DFT results

- ThCdNAs (R-3m): DFT-r2SCAN V/N 21.0 Å3/atom
- CsSbTe2 (R-3m): MVS (remark: doubtful) orientationally averaged effective hole mass (harmonic average) 0.621 m_e
- Sr2Li2MgO2Se2 (I4/mmm): DFT-PBEsol conduction-band effective mass 0.39 m_e
- V5Mo2 (R-3m): DFT-PBEsol (remark: without LO-TO splitting) ω_max(Γ) 289 cm⁻¹
- chalcopyrite BeSiAs2: DFT-r2SCAN calculated Eg 1.32 eV
- RhAg2Zn4 (I4/mmm): PET-OMat-S (machine-learned potential) V/N 16.6 Å3/atom
- MnFe3Ni2Ge2 (Fmmm): DFT-r2SCAN V/N 12.0 Å3/atom
- Ba2TiSnO6 (Fm-3m): HISS V/N 13.1 Å3/atom
- W2AlC (P63/mmc): DFT-PBEsol E_form -0.03 eV/atom
- GaAl3AsSb3 (P3m1): PET-OMAD-S (machine-learned potential) (remark: without LO-TO splitting) ω_max(Γ) 344 cm⁻¹
- monoclinic aluminum niobate, under biaxial strain of +2% in the (001) plane, other dimensions fixed: revPBE0 calculated Eg 5.84 eV
- MgScHf (P4/nmm): HISS calculated Eg 0.00 eV
- PtAuZn (I4mm): DFT-HSE06 E_form -0.37 eV/atom
- ZnCdSSe (Cm), at 1 GPa: vdW-DF V/N 26.1 Å3/atom
- MnRuCoAl (F-43m): DFT-PBEsol θD^el 478.3 K
- VCuAs (P4/nmm): PET-OMat-S (machine-learned potential) Hill shear modulus 42.58 GPa, Hill Young's modulus EH 113.5 GPa, stiffness matrix element C11 143.4 GPa, stiffness matrix element C12 85.48 GPa, stiffness matrix element C13 85.20 GPa, stiffness matrix element C33 248.5 GPa